Q: What does r²SCAN give for the (1 0 0) facet of Mn-Ga-Al compound MnGaAl2 (I4/mmm) (5.6 Å slab)?
A: The density of states within about 0.2 eV of the Fermi level is 0.507 states/eV per atom and the largest spin moment on one atom is 3.826 μB.

Q: What does DFT-LDA give for the (0 0 1) facet of Ca-Mg-Pd compound CaMg4Pd2 (P42/mnm) (11.0 Å slab)?
A: The density of states within about 0.2 eV of the Fermi level is 0.502 states/eV per atom.